Q: What does rVV10 give for HBr phase III?
A: The lowest zone-center optical phonon frequency (negative if imaginary) is 45.17 1/cm.

Task: estimate the rVV10 result for BiSbAlS4Br (space group Cm) (biaxial ε_∥ = -2.4%, (001) plane).
Answer: lowest zone-center optical phonon frequency (negative if imaginary) 53.19 1/cm

Q: What does PET-OMAD-S (machine-learned potential) give for Zr2CoNi (space group P21/m) (at 4 GPa)?
A: The lowest zone-center optical phonon frequency (negative if imaginary) is 108.3 1/cm.

Q: What does PBEsol give for thallium cadmium zinc fluoride (Tl2CdZnF6) (space group Fm-3m) (in the Cs2CdZnF6 lattice)?
A: The lowest zone-center optical phonon frequency (negative if imaginary) is -28.16 1/cm.